When Ca2La2AlGa3Si4 (Cm, monoclinic) is calculated with DFT-r2SCAN, the enthalpy of formation is -0.62 eV atom⁻¹.
We ran rev-vdW-DF2 on TaNb2Se6H3 (Cm, monoclinic) and found that its enthalpy of formation is -0.79 eV atom⁻¹.
We ran SCAN on Ir7Zn (Fm-3m) and found that its enthalpy of formation is -0.03 eV atom⁻¹.
We ran DFT (LDA) on B5N4As (I-4, tetragonal) and found that its enthalpy of formation is -0.82 eV atom⁻¹.
When InAl4P2Sb3 (R3m) is calculated with DFT (LDA) (remark: doubtful: it includes the strain energy of another functional's geometry), the enthalpy of formation is -0.19 eV atom⁻¹.
When NbNiGe (I4/mmm, tetragonal) is calculated with vdW-DF-cx (remark: doubtful: it includes the strain energy of another functional's geometry), the enthalpy of formation is -0.46 eV atom⁻¹.
We ran r²SCAN+D3(BJ)-ATM on Ca2LuWO6 (C2/m) and found that its enthalpy of formation is -3.11 eV atom⁻¹.
When LiAg3In2Cl6 (C2, monoclinic) is calculated with DFT-PBEsol, the enthalpy of formation is -0.77 eV atom⁻¹.